{"compound": "wurtzite-structure Al₀.₆₇Sc₀.₃₃N with 12.5% cation-site occupancy by germanium and 4.17% charge-compensating metal-site vacancies", "system": "zero stress, one Al₂₄Sc₁₆Ge₆N₄₈ special quasirandom structure (SQS), single-domain", "method": "r²SCAN+rVV10", "remark": "not checked against measurements", "piezoelectric coefficient e33 [C/m²]": 2.28, "piezoelectric coefficient e31 [C/m²]": -0.45, "piezoelectric coefficient e15 [C/m²]": -0.26, "thin-film piezoelectric stress constant e31,f (clamped) [C/m²]": -1.66}
{"compound": "stack of orthorhombic Hf0.5Zr0.5O2 between W(001) electrodes with 6.0 more O per nm²", "method": "HSE06", "remark": "one small model of the interface", "electrons gained by the electrode per interface area (QTAIM/Bader) [per nm²]": -7.52}
{"compound": "gas-phase dissociative ionization e⁻ + SiH2Ph → SiHPh⁺ + H + 2 e⁻", "method": "r²SCAN-D4//ωB97X-D3(BJ)", "remark": "not checked against measurements", "thermodynamic threshold (T = 0 K) [eV]": 10.63}
{"compound": "Si₃₂C₁₆O₄₈H₃₂ supercell representing OSG (SiCOH) with one CH₂ bridge per three oxygen bridges", "system": "one HF molecule, migration bottleneck in a single cell, within a ring of 9 Si, 3 C and 6 O, nearest atom of the unperturbed glass 1.52 Å from the center, F–H the shortest contact at 2.17 Å", "method": "rev-vdW-DF2 on r²SCAN+rVV10 geometries", "remark": "not checked against measurements; the glass is a bond-switching model", "gas permeation barrier, taken as the maximum insertion energy along the easiest path through the glass with respect to the free gas [eV]": -0.04, "E_TS − E_min for diffusion (TS: highest point of the easiest path through the glass, min: lowest-energy site) [eV]": 0.50}
{"compound": "amorphous In-Zn-O with In:Zn = 1:2", "system": "Zn atom (bonded to 4 O; 3.77 Å from the defect) at interstitial H (charge -1; as H on metal; nearest metals Zn at 1.6 Å, In at 2.3 Å, In at 2.5 Å, Zn at 2.8 Å and In at 3.1 Å)", "method": "r2SCAN", "remark": "such values missed their lab check; a learned potential made the glass; the structure isn't a minimum in HSE06; usually not the lowest form at this charge; includes a lasting rearrangement of the glass", "⁶⁷Zn NQCC (C_Q) [MHz]": -14.0, "quadrupolar asymmetry parameter η_Q": 0.57}
{"compound": "amorphous In-Ga-Zn oxide (In:Ga:Zn = 2:1:2)", "system": "O atom (neighbours Ga at 1.89 Å (which has 4 O), Zn at 1.97 Å (3 O), In at 2.24 Å (6 O), In at 2.50 Å (6 O); 3.17 Å from the defect) at an O vacancy (charge +1; the missing O was bonded to 2 In, 1 Ga and 1 Zn; nearest metals Zn at 1.9 Å, In at 2.2 Å, Ga at 2.4 Å, In at 2.6 Å and Zn at 3.1 Å)", "method": "HSE06 on r²SCAN geometries", "remark": "a learned potential made the glass; it may ionize in a larger cell; this form is never the stable one in HSE06", "local s spin magnetization inside the PAW sphere [electrons]": 0.007, "p-orbital spin population in the atom's PAW sphere [electrons]": 0.024}
{"compound": "Σ13 (001) twist grain boundary in fcc Ir", "method": "PBEsol", "remark": "the same calculation in r2SCAN missed its lab check", "E_GB [J/m²]": 1.518}
{"compound": "polar o-phase (Pca21) Hf₀.₅Zr₀.₅O₂ (001) film with 6 layers of metal ions and vacuum on both sides", "system": "polar axis c, Hf and Zr in alternate planes, at -1.5% biaxial strain, with 1 × (OH⁻ added on the positive face and H⁺ added on the negative face) per 26 Å² cell", "method": "r²SCAN+rVV10", "remark": "not checked against measurements", "σ_xx of the identically strained bulk (x ∥ 4.96 Å in-plane lattice vector, tensile > 0) [GPa]": -7.48, "in-plane stress σ orthogonal to the 4.96 Å cell vector (bulk reference at the same strain, + tensile, − compressive) [GPa]": -7.88, "abs(σ_xy) of the bulk at equal strain (x ∥ 4.96 Å cell edge, xy = film plane) [GPa]": 0.11, "σ_surf along the 4.96 Å cell vector (tension-positive convention) [N/m]": 2.77, "surface stress component perpendicular to the 4.96 Å axis (positive in tension) [N/m]": 0.02, "absolute shear surface stress along the 4.96 Å lattice vector [N/m]": 2.56}
{"compound": "single Pb atom on freestanding graphene containing a 21.8° tilt grain boundary composed of 5-7 rings", "method": "r²SCAN+rVV10", "remark": "not checked against measurements; assumes that the spin changes freely", "permeation barrier across the sheet, referenced to the landing site [eV]": 9.79}
{"compound": "amorphous Si3N4 with 4.3 NH2 and 4.3 NH per nm²", "system": "tetrakis(dimethylamido)titanium adsorbed, 1.16 nm² cell", "method": "transition-state theory on rev-vdW-DF2//r²SCAN+rVV10", "remark": "not checked against measurements; one patch of a glass that a learned potential made; the slab has a lower form", "activation energy for molecular desorption from the Arrhenius equation at 250 °C [eV]": 0.72, "log10 of the molecular desorption rate constant in s⁻¹ at 150 °C": 9.8, "log10 of the molecular desorption rate constant in s⁻¹ at 250 °C": 11.5, "log10 of the molecular desorption rate constant in s⁻¹ at 350 °C": 12.6}
{"compound": "a-InGaZnO₄", "system": "O atom (bonded to 3 In and 1 Ga at 1.90 to 2.28 Å), defect-free quenched configuration #2", "method": "r2SCAN", "remark": "such values missed their lab check; a learned potential made the glass", "nuclear quadrupole coupling constant C_Q of ¹⁷O [MHz]": 3.12, "quadrupolar asymmetry parameter η_Q": 0.77}
{"compound": "clean Si(100)-p(2×2) surface with asymmetric dimers", "system": "F atom (in F3S; bonded to S; F-S 1.61 Å) of reacted SF6 (split into F3S (on Si) and 3 × F (on Si)), adsorbed at a surface density of 0.85 × 10¹⁴ per cm²", "method": "r²SCAN on r²SCAN+rVV10 geometries", "remark": "other products may be lower; less sure, as electrons probably drifted into a level that the hole pulls down", "final-state partial charge on F from Bader analysis, including the charge of the core hole [e]": 0.02, "Bader electrons gained by the adsorbate upon core-hole creation (overestimates the charge transfer)": 0.43}
{"compound": "SiHCl* → SiH* + Cl* step on the Si-terminated RhSi(011) slab (MnP prototype, axes b < a < c)", "method": "r²SCAN+rVV10//rev-vdW-DF2", "remark": "the same calculation in rev-vdW-DF2 missed its lab check", "activation energy (E_a) relative to the adsorbed reactant state [eV]": 0.35}
{"compound": "clean (110) facet of W", "system": "HfCl4 adsorbed on a full inhibitor layer of butanoic acid (bound by nPrCOOH → C4H7O* + O* + ½ H2; 4.0 per nm²), at a gas pressure of 10 Pa, in a 1.48 nm² simulation cell", "method": "transition-state theory on r²SCAN+rVV10", "remark": "not checked against measurements; with estimated vibrations", "log10 of the equilibrium fractional coverage by the intact molecule at 250 °C, ignoring reactions": -1.6}
{"compound": "otherwise H-covered Si(001)-2×1", "system": "reaction SiH3Cl(g) → SiH2Cl* + H* (dissociative adsorption) at the two atoms of one dimer (bare Ge and bare Ge), 2.36 nm² cell", "method": "r²SCAN+rVV10", "TS distance between the Si and Ge atoms that become bonded [Å]": 2.63, "TS distance between the H and Ge atoms that become bonded [Å]": 1.66, "TS bond length of the Si–H bond that is cleaved [Å]": 1.76, "minimum possible magnitude of the imaginary frequency at the saddle point [cm⁻¹]": 133}
{"compound": "SiH₃SiH* → SiH₃* + SiH* on Si-terminated CoSi₂(111)", "method": "rev-vdW-DF2", "remark": "an earlier saddle may be higher", "stretched Si–Si distance of the dissociating bond in the transition state [Å]": 3.31, "modulus of the imaginary harmonic frequency of the transition structure on a rigid slab [cm⁻¹]": 129, "net QTAIM charge on the adsorbate in the transition state [e]": 0.03, "ΔZPE‡ (forward) [eV]": -0.06}
{"compound": "α-GeTe", "system": "zirconium substitutional on germanium (Zr(Ge))", "method": "r²SCAN+rVV10 with HSE06 band edges", "remark": "a further charge may be stable; this method missed its lab check", "maximum stable charge state, q_max [e]": 2, "lowest stable charge state [e]": 0.00}
{"compound": "Al₂O₃ on In₃GaZn₂O₈ (both amorphous)", "system": "model's 2 Zn atoms bonded to five O in the amorphous In3GaZn2O8 in a stack", "method": "PBEsol on HSE06 geometries", "remark": "atoms' shifts narrowly missed their lab check; one small model of the interface", "average Zn 2p binding-energy shift in the initial-state approximation, referenced to the mean of the zinc atoms inside the amorphous In₃GaZn₂O₈ [eV]": 0.18, "lowest initial-state shift ΔE_B of the Zn 2p level relative to its mean in the interior of the amorphous In₃GaZn₂O₈ [eV]": -0.01, "maximum initial-state Zn 2p XPS chemical shift, measured from the mean peak position inside the amorphous In₃GaZn₂O₈ [eV]": 0.36}
{"compound": "the reaction CH3NH2* → CH2NH2* + H* on Sc/Si-terminated ScSi(010) (axes c < a < b)", "method": "optB88-vdW//rev-vdW-DF2", "remark": "the same calculation in rev-vdW-DF2 missed its lab check; the program warned about an electronic state", "activation energy (E_a) relative to the adsorbed reactant state [eV]": 1.21}
{"compound": "titanium boride TiB₂", "space_group": "No. 191", "system": "V_Ti–H complex, H in 1-fold B coordination", "method": "r²SCAN+rVV10 on rescaled r²SCAN geometries", "remark": "not checked against measurements", "ZPE-uncorrected E_bind(H_i–vacancy) with attraction taken as positive [eV]": 1.18, "H–vacancy binding energy (relative to interstitial H, positive for attraction, with r2SCAN ZPE correction) [eV]": 1.23}
{"compound": "rearranged F-containing amorphous Al₂O₃ after adsorption of 5.4 HF/nm²", "system": "1.11 nm² surface cell", "method": "r²SCAN+rVV10", "remark": "a rebuilt layer, which a real surface needn't reach; one patch of a glass that a learned potential made", "average net charge from Bader analysis per added F atom coordinated by 2 Al and located over 0.6 Å lower than at least one of them [e]": -0.91, "average distance between added F and its bonded Al neighbors (2 in all, at least one more than 0.6 Å above it) [Å]": 1.863}
{"compound": "barium silicide BaSi₂", "space_group": "No. 191", "system": "r²SCAN geometry", "method": "r2SCAN", "remark": "the lattice has imaginary phonons at 295 K in one or more functionals", "ρλ along the a axis at constant λ [×10⁻¹⁶ Ω m²]": 9.31, "c-axis ρ₀λ figure of merit in the constant-mean-free-path approximation [×10⁻¹⁶ Ω m²]": 35.2, "ρ·λ (constant-MFP model, with ρ taken as 3/Tr σ) [×10⁻¹⁶ Ω m²]": 12.3}
{"compound": "the reaction CO* → C* + O* on Pt(111)", "method": "RPBE//rev-vdW-DF2", "remark": "not checked against measurements", "Δ_rE for separately adsorbed species [eV]": 2.13}
{"compound": "gas-phase dissociative electron attachment e⁻ + HfCl(NMe2) → Hf(NMe2) + Cl⁻", "method": "PBE0-D3(BJ)//ωB97X-D3(BJ)", "remark": "not checked against measurements; the spin-orbit correction may lower a closed shell slightly too much", "thermodynamic threshold (T = 0 K) [eV]": 1.65}
{"compound": "formerly bare AlN(10-10) after exchanging 4.3 N per nm² for Cl at 3 Cl per N", "system": "reaction N(surface) + 3 HCl(g) → 3 Cl(surface) + NH3(g), 0.93 nm² surface cell", "method": "rev-vdW-DF2//r²SCAN+rVV10", "remark": "not checked against measurements; a rebuilt layer, which a real surface needn't reach", "mean differential reaction energy over the range from zero to this coverage [eV]": -3.42, "mean energy of reaction for raising the coverage from 3.2 per nm² to this value [eV]": -1.73}
{"compound": "intermetallic Li₂AgSn₂", "space_group": "No. 141", "system": "r²SCAN geometry", "method": "r²SCAN + spin-orbit coupling + Boltzmann transport with a constant mean free path", "remark": "the same calculation in r2SCAN missed its lab check", "normal Hall coefficient at 295 K (low field along a, negative for n-type conduction) [×10⁻¹⁰ m³/C]": 8.40, "normal Hall coefficient at 295 K in a weak magnetic field parallel to c (negative for n-type conduction) [×10⁻¹⁰ m³/C]": 2.94, "directional mean of the ordinary Hall coefficient for ω_cτ ≪ 1 at 295 K (R_H < 0 for electrons) [×10⁻¹⁰ m³/C]": 6.58}
{"compound": "intermetallic Al₅Mo", "space_group": "No. 167", "system": "jump of one matrix aluminum atom into an adjacent vacant aluminum site, atom moves 2.83 Å from a 12c aluminum site to a symmetry-related one, a shift of (-0.33, -0.67, 0) in direct coordinates", "method": "PBEsol + a wind-force scattering model", "remark": "the same calculation in r2SCAN missed its lab check; its sign is often wrong in transition metals", "electron-wind parameter K = ρZ_wind for I ∥ jump vector, counted negative when the wind drives the atom along the electron flow [μΩ·cm]": -55}
{"compound": "OH-terminated amorphous HfO₂ (6.7 OH nm⁻²)", "system": "reaction O-H* + MoO2Cl2 → O-MoO2Cl* + HCl at a full inhibitor layer of butanethiol (bound by BuSH + OH* → C4H9S* + H2O; 3.3 per nm²), at a gas pressure of 10 Pa, in a 1.19 nm² simulation cell", "method": "transition-state theory on rev-vdW-DF2//r²SCAN+rVV10", "remark": "not checked against measurements; from a constrained structure, not a true saddle; one patch of a glass that a learned potential made; the top may be a constrained point on the way into the layer; with estimated vibrations", "log10 of the net rate per site in s⁻¹ at 250 °C, ignoring competing reactions": -0.7, "log10 of the net rate per site in s⁻¹ at 400 °C, ignoring competing reactions": -0.7, "log10 of the net rate per site in s⁻¹ at 550 °C, ignoring competing reactions": -0.7}
{"compound": "the gas-phase oxidative addition Rh(C2H4)(acac) + SiH2Cl2 → Rh(SiH2Cl)(C2H4)(acac)Cl", "system": "acac: acetylacetonate", "method": "PBE0-D3(BJ)//ωB97X-D3(BJ)", "remark": "the same calculation in ωB97M-V missed its lab check on activation energies", "enthalpic barrier at 298 K from infinitely separated reactants along the singlet reaction path [kJ mol⁻¹]": -91.1}
{"compound": "amorphous SiO2 with 4.1 OH per nm²", "system": "reaction O-H* + WF6 → O-WF5* + HF at a full inhibitor layer of (dimethylamino)trimethylsilane (bound by SiMe3(NMe2) + H* → SiC3H9* + C2H7N; 2.8 per nm²), 1.45 nm² cell, gas at 10 Pa", "method": "transition-state theory on rev-vdW-DF2//r²SCAN+rVV10", "remark": "not checked against measurements; one patch of a glass that a learned potential made; the slab has a lower form; with estimated vibrations", "log10 of the net rate per site in s⁻¹ at 250 °C, ignoring competing reactions": -17.8, "log10 of the net rate per site in s⁻¹ at 400 °C, ignoring competing reactions": -14.1, "log10 of the net rate per site in s⁻¹ at 550 °C, ignoring competing reactions": -11.7}
{"compound": "sublimation Cu2(C7H12N3)2(s) → Cu2(C7H12N3)2(g) (C7H12N3 has SMILES C1CN=C2[N-]CCCN2C1)", "system": "molecular solid, P21/c, 2 f.u. per primitive cell", "method": "r²SCAN+rVV10//rev-vdW-DF2", "remark": "the same calculation in rev-vdW-DF2 missed its lab check on differences between like compounds", "ΔE_sub (static, no vibrations) [kJ mol⁻¹]": 187.8, "subl. enthalpy (298 K) [kJ mol⁻¹]": 185.5}
{"compound": "Ge(100)-(2×1), with one Br on each dimer atom", "system": "etch step (*Ge)2(*GeBr)GeBr + Br2(g) → (*Ge)2GeBr2 + *GeBr2 (Br2 breaking the Ge-Ge dimer bond), 1.28 nm² cell", "method": "r²SCAN+rVV10", "remark": "its k-points omit Γ, so the gap may be too wide", "energy of the highest occupied state of the initial slab, referenced to vacuum [eV]": -6.05, "position of the slab's lowest empty level prior to reaction, with the vacuum level set to zero [eV]": -4.78}